Calculated properties

According to PBEsol on r2SCAN+rVV10 geometries, a free-standing (111) slab of polar orthorhombic (Pca21) Hf₀.₅Zr₀.₅O₂ with 6 cation layers (polar axis c, Hf and Zr in alternate planes, with 1 × (OH⁻ added on the positive face and H⁺ added on the negative face), doped with 1 Ti for Hf per 45 Å² cell, dopants in the outermost cation layer at the polarization's positive face) (remark: not checked against measurements; sensitive to the arrangement of H) has a change in vacuum-level discontinuity on dopant incorporation (surface with positive polarization charge minus surface with negative polarization charge) of 0.09 eV.